{"formula": "beta-Ga2O3", "sg": "C2/m", "case": "vacancy of Ga, in its lowest form at each charge", "xc": "r2SCAN", "remark": "not checked against measurements", "relaxation volume (charge state -3, electron reservoir at the VBM) [Å³]": 4.1, "Ω_rel for q = -3 with E_F at the conduction-band minimum [Å³]": -17.5, "linear strain dependence of the formation energy under in-plane biaxial tension on (001), defect charge -3, Fermi level pinned at the valence band edge [meV/%]": 17, "formation energy strain slope, uniaxial tension ∥ [100], q = -3, E_F − E_VBM = 0 [meV/%]": -83}
{"formula": "zinc blende gallium arsenide", "sg": "F-43m", "case": "oxygen on the arsenic site paired with a hydrogen interstitial (O_As–H_i), in its lowest form at each charge", "xc": "DD-r2SCAN", "defect relaxation volume for q = 0 [Å³]": -12.6, "strain derivative of the formation energy in charge state 0 under tensile biaxial strain in the (001) plane [meV/%]": 67, "rate of change of the formation energy with uniaxial-stress tensile strain along [110], q = 0, lowest value over orientations [meV/%]": -31, "rate of change of the formation energy with uniaxial-stress tensile strain along [110], q = 0, highest value over orientations [meV/%]": 97}
{"formula": "PtAl2", "sg": "Fm-3m", "case": "Al vacancy", "xc": "r2SCAN", "point-defect relaxation volume from a 96-site supercell calculation [Å³]": -5.2}
{"formula": "molybdenum disilicide", "sg": "I4/mmm", "case": "nickel on the silicon site (Ni_Si)", "xc": "r2SCAN", "remark": "it's magnetic in only some functionals", "point-defect relaxation volume from a 225-site supercell calculation [Å³]": 0.3, "minimum interatomic distance between the defect atom and Si [Å]": 2.44, "off-centre displacement of the Ni defect atom from its site [Å]": 0.07, "Bader net charge of the nickel atom forming the defect [e]": -0.29, "local magnetic moment of the Ni defect atom, positive when parallel to the cell's total moment [μB]": 0.42}